DFT results

When Zn2Al2InMnS8 [C2/m] is calculated with HSE06, the maximum local spin moment is 4.009 μ_B.
When the (010) surface plane of MnFe3Co [Imm2] (3.5 Å thick layer) is calculated with HSE06 (remark: doubtful: the result may owe much to the strain of another method's geometry), the maximum local spin moment is 3.981 μ_B.